| Compound | Space group | System | Method | Result |
|---|---|---|---|---|
| ZnSbP | Pna2$_{1}$ | spin-unpolarized | r²SCAN+rVV10 | E$_{f}$ -0.1 eV/atom |
| GaVO4 | P3121 | - | HSE06 | calculated energy band gap 5.4 eV |